Computed values

Compound  Symmetry  Case  Theory  Remark  Result
FeCo$_6$P$_4$  P$\bar{6}$m2  platinum substituting for cobalt (4-fold site), 1 out of 18  DFT-r2SCAN  not the ground state; doubtful: the cells may be in different spin or electronic states, so their differences needn't come from the stated change  substitution energy 0.60 eV
AgFe$_2$GaTe$_4$  I$\bar{4}$2m  -  DFT-r2SCAN  -  largest spin moment on one atom 3.342 μB
In5AlAsP3Sb2  Pm  -  PET-OMAD-S (machine-learned potential)  -  volume 27.8 Å³ per atom
Bi$_2$AsSe  R$\bar{3}$m  (10$\bar{1}$0) facet, 10.6 Å thick film  DFT-r2SCAN  -  mean distance to the nearest neighbour 2.802 Å; distance between the film's outermost nuclei 10.65 Å; shortest distance between two atoms 2.695 Å
BaCa$_2$Mg$_2$In$_2$  R$\bar{3}$m  -  r²SCAN+D4  -  volume 32.8 Å³ per atom
HgSbAs  R3m  -  DFT-PBEsol  -  bulk modulus 28 GPa
ordered Ta$_{0.25}$Nb$_{0.75}$W  I4mm  -  MS0  -  density of states within about 0.4 eV of the Fermi level 0.638 states/eV per atom; energy of mixing from NbW and TaW in the P4/nmm structure -1.052 meV/atom
ordered Ge$_{1.5}$Si$_{3.5}$C  Cm  neutral silicon vacancy (site 4 of 7), supercell of 36 atoms  DFT-PBEsol  -  density of states within about 0.4 eV of the Fermi level 0.182 states/eV per atom
Ti$_2$TaSi$_4$Ge$_2$  C2  -  DFT-HSE06  -  density of states within about 0.4 eV of the Fermi level 0.246 states/eV per atom; energy of mixing from Ti2TaGe6 and Ti2TaSi6 in the C222 structure 15.01 meV/atom
SrFe2OSe2  Pmmn  S substituting for Se, 1 in 8  BEEF-vdW  not the ground state  net spin moment of the cell 32 μB; largest spin moment on one atom 3.423 μB
ordered In$_{0.75}$Ga$_{0.25}$Te$_{0.25}$Se$_{0.75}$  R3m  silicon substituting for gallium, 1 out of 4  r²SCAN+D3(BJ)  doubtful: the moment doesn't fit the electron count, so bands are partly filled on this k-mesh  theoretical gap between filled and empty levels 0.000 eV
Ta3WRu2  P4/mmm  (101) surface, 6.0 Å film  GAM  -  work function 4.07 eV
LaPd7  Fm-3m  Ce substituting for La, 1 in 4  HISS  -  density of states within about 0.4 eV of the Fermi level 0.506 states/eV per atom
Al$_2$NP  Pmc2$_1$  carbon substituting for phosphorus, doped with 12.5% carbon  DFT-HSE06  -  theoretical widest gap near the Fermi level 1.227 eV; theoretical gap between filled and empty levels 0.000 eV
Sr$_2$In$_2$O$_5$  -  slab model of the (100) surface, approximately 14 Å thick, indexed in the unit cell of the ordered structure  DFT-PBEsol  -  ionization energy 4.11 eV
D03 Fe3Ga  Fm-3m  -  v2-sregTM  doubtful: the average over energy may be far from the value at the Fermi level itself, and can even change the other way  density of states within about 0.4 eV of the Fermi level 0.904 states/eV per atom; spin polarisation near the Fermi level -40.04 %
fcc Cu  -  -  OFR2  -  density of states within about 0.4 eV of the Fermi level 0.300 states/eV per atom
Zr$_3$PtRhPdAlIn$_2$  Pm  -  DFT-HSE06  -  theoretical band gap 0.00 eV
NaMg$_2$AlSe$_4$  I$\bar{4}$2m  -  BLYP+D3  -  theoretical smallest direct gap 2.805 eV
LaPdGeP  P4/nmm  neutral lanthanum vacancy, supercell of 32 atoms  DFT-r2SCAN  -  density of states within about 0.4 eV of the Fermi level 0.483 states/eV per atom
LaGa$_4$Al  Cmcm  -  SevenNet-0 (machine-learned potential)  -  formation energy -0.41 eV per atom
Mg$_2$Rh$_5$GaB$_2$  P4/mbm  cadmium substituting for gallium, 1 out of 4  DFT-r2SCAN  -  lattice constant a 9.387 Å; lattice constant c 2.922 Å; mean distance from the doped site to its 8 nearest neighbours 2.656 Å; change in volume per atom 1.544 %
kesterite Cu$_2$ZnSnSe$_4$  I$\bar{4}$  gallium substituting for tin, 1 out of 4  DFT-PBEsol  -  substitution energy -0.52 eV
LaZrPd6  P4/mmm  -  DFT-r2SCAN  -  density of states within about 0.4 eV of the Fermi level 0.183 states/eV per atom